DFT results

Q: What does SevenNet-0 (machine-learned potential) give for Cu2GeSeTe2 in No. 36 (remark: without LO-TO splitting)?
A: The highest-frequency Γ mode without LO–TO splitting is 192 1/cm.

Task: estimate the EAM (force field) result for Ag5Al4 in No. 139 (remark: without LO-TO splitting).
Answer: highest-frequency Γ mode without LO–TO splitting 254 1/cm